Calculated properties

Pt (Fm-3m), F trapped at a vacancy, vacancies in equilibrium, under 1 bar of F2, if no compound forms
functional: r2SCAN+rVV10 on rescaled r2SCAN geometries
remark: not checked against measurements; run without spin, though r2SCAN would give the crystal moments
base-10 logarithm of the solid solubility of fluorine at 100 °C in atoms per matrix atom: -6.7
base-10 logarithm of the solid solubility of fluorine at 400 °C in atoms per matrix atom: -5.1
base-10 logarithm of the solid solubility of fluorine at 800 °C in atoms per matrix atom: -4.3

cubic wolfram (No. 229), bound vacancy–fluorine pair, equilibrium vacancies, 1 bar F2, compound formation excluded
functional: r2SCAN
remark: not checked against measurements
base-10 logarithm of the solid solubility of fluorine at 100 °C in atoms per matrix atom: -33.3
base-10 logarithm of the solid solubility of fluorine at 400 °C in atoms per matrix atom: -19.7
base-10 logarithm of the solid solubility of fluorine at 800 °C in atoms per matrix atom: -13.4

cubic aluminium (No. 225), fluorine interstitial, F2 partial pressure of 1 bar, provided no compound precipitates
functional: r2SCAN+rVV10 on rescaled r2SCAN geometries
remark: not checked against measurements; beyond the dilute limit, so only a formal value
base-10 logarithm of the solid solubility of fluorine at 100 °C in atoms per matrix atom: 26.3
base-10 logarithm of the solid solubility of fluorine at 400 °C in atoms per matrix atom: 13.0
base-10 logarithm of the solid solubility of fluorine at 800 °C in atoms per matrix atom: 6.9

hexagonal ruthenium metal (No. 194), fluorine interstitial, p(HF) = p(H2) = 1 bar, assuming no compound formation
functional: r2SCAN
remark: not checked against measurements
base-10 logarithm of the solid solubility of fluorine at 100 °C in atoms per matrix atom: -84.6
base-10 logarithm of the solid solubility of fluorine at 400 °C in atoms per matrix atom: -49.1
base-10 logarithm of the solid solubility of fluorine at 800 °C in atoms per matrix atom: -32.5

hexagonal titanium (No. 194), fluorine interstitial, p(HF) = p(H2) = 1 bar, assuming no compound formation
functional: r2SCAN
remark: not checked against measurements; beyond the dilute limit, so only a formal value
base-10 logarithm of the solid solubility of fluorine at 100 °C in atoms per matrix atom: 11.6
base-10 logarithm of the solid solubility of fluorine at 400 °C in atoms per matrix atom: 4.4
base-10 logarithm of the solid solubility of fluorine at 800 °C in atoms per matrix atom: 1.1

cubic copper (No. 225), bound vacancy–fluorine pair, equilibrated vacancies, P_HF = P_H2 = 1 bar, provided no compound phase forms
functional: RPBE on rescaled r2SCAN geometries
remark: not checked against measurements; it has a very soft mode at the vacancy, so its vibrations are rough
base-10 logarithm of the solid solubility of fluorine at 100 °C in atoms per matrix atom: -31.2
base-10 logarithm of the solid solubility of fluorine at 400 °C in atoms per matrix atom: -18.2
base-10 logarithm of the solid solubility of fluorine at 800 °C in atoms per matrix atom: -12.1

hexagonal tantalum mononitride (No. 187), fluorine interstitial, p(HF) = p(H2) = 1 bar, assuming no compound formation
functional: RPBE on rescaled r2SCAN geometries
remark: not checked against measurements
base-10 logarithm of the solid solubility of fluorine at 100 °C in atoms per matrix atom: -62.4
base-10 logarithm of the solid solubility of fluorine at 400 °C in atoms per matrix atom: -37.1
base-10 logarithm of the solid solubility of fluorine at 800 °C in atoms per matrix atom: -25.3

cubic Mo3Al (No. 223), fluorine interstitial, p(HF) = p(H2) = 1 bar, assuming no compound formation
functional: r2SCAN+rVV10 on rescaled r2SCAN geometries
remark: not checked against measurements
base-10 logarithm of the solid solubility of fluorine at 100 °C in atoms per matrix atom: -55.8
base-10 logarithm of the solid solubility of fluorine at 400 °C in atoms per matrix atom: -32.9
base-10 logarithm of the solid solubility of fluorine at 800 °C in atoms per matrix atom: -22.1